First-principles data

Si$_{2}$Ti [Cmcm, no. 63], iodine trapped by the titanium vacancy, I next to 10 Si and 3 Ti, one Si atom moved from its own site to a site of Ti by r2SCAN => smallest ħω of the three localized I modes in a rigid host lattice 17 meV, ħω_2 of I in the frozen host (ω$_{1}$ ≤ ω$_{2}$ ≤ ω$_{3}$) 20 meV, vibrational quantum hν of I in a rigid host (stiffest of three modes) 21 meV